Calculated properties

DFT (r2SCAN) gives Ni$_{4}$Hf$_{4}$Si$_{3}$Ge in P-43m (remark: doubtful: it includes the strain energy of another functional's geometry) an energy of mixing from HfNiSi and HfNiGe in the F-43m structure of -0.103 meV/atom.